When La/Nb co-doped orthorhombic Pbcn HfO2 with 6.25% La and 6.25% Nb on the cation sites (zero stress, one Hf28La2Nb2O64 special quasirandom structure (SQS)) is calculated with r²SCAN+rVV10 (remark: not checked against measurements), the energy difference from the polar Pca2_1 phase, E − E(Pca2_1) is 49.3 meV per formula unit.